Crystal  Symmetry  Method  Computed least direct gap by G0W0 with spin-orbit coupling [eV]  Computed excess of the least direct gap over the band gap by G0W0 with spin-orbit coupling [eV]
ordered Mg₀.₂Cd₀.₈Cl₂  R-3m  G0W0@r2SCAN (with r2SCAN's spin-orbit coupling added)  6.09  0.00